- VSeSH (space group Pm, monoclinic): HSE06+D3(BJ) (remark: doubtful: it includes the strain energy of another functional's geometry) energy of mixing from VSe2H and VS2H in the R3m structure 0.074 meV/atom
- Hf2CrN3 (space group I4/mmm), (001) surface, 13.1 Å film: MS-B86bl work function 1.87 eV
- scheelite-type SrMoO4 (space group I41/a), In substituting for Sr, 1 in 4: DFT-r2SCAN lattice constant a 5.375 Å, lattice constant c 11.81 Å, mean distance from the doped site to its 8 nearest neighbours 2.509 Å, change in volume per atom -3.111 %
- LaAu2ZnAl (space group I-4m2, tetragonal), (1 0 0) face, t_film = 8.4 Å: DFT-r2SCAN mean distance to the nearest neighbour 2.668 Å, distance between the film's outermost nuclei 6.400 Å, shortest distance between two atoms 2.506 Å